{"compound": "Y3Pd", "space_group": "Pnma", "method": "r²SCAN", "compression modulus [GPa]": 54}
{"compound": "Na2HPO3·5H2O", "space_group": "Pmn21", "method": "r²SCAN", "compression modulus [GPa]": 31}
{"compound": "Cu3Ag", "space_group": "P4/nmm", "method": "r²SCAN", "compression modulus [GPa]": 140}
{"compound": "HgTaTe2", "space_group": "R-3m", "method": "r2SCAN+rVV10", "compression modulus [GPa]": 29}
{"compound": "Bi4Te5S", "space_group": "R-3m", "method": "r²SCAN", "compression modulus [GPa]": 21}
{"compound": "Ce2Ni3Ru3B4", "space_group": "P6/mmm", "method": "r²SCAN", "compression modulus [GPa]": 205}
{"compound": "Fe13Ge3", "space_group": "Pm-3m", "method": "r²SCAN", "compression modulus [GPa]": 148}
{"compound": "Ba3Hg8Sn3", "space_group": "C2/m", "method": "r²SCAN", "compression modulus [GPa]": 39}
{"compound": "CdIn2SnAs4", "space_group": "I-42m", "method": "r2SCAN+rVV10", "compression modulus [GPa]": 59}
{"compound": "Sm3Ni3Sb4", "space_group": "I-43d", "method": "r²SCAN", "compression modulus [GPa]": 84}
{"compound": "TaRu4Zn3", "space_group": "P4/mmm", "system": "no spin", "method": "r²SCAN", "compression modulus [GPa]": 227}
{"compound": "ZnGa2GeN4", "space_group": "I-42m", "method": "r²SCAN", "compression modulus [GPa]": 193}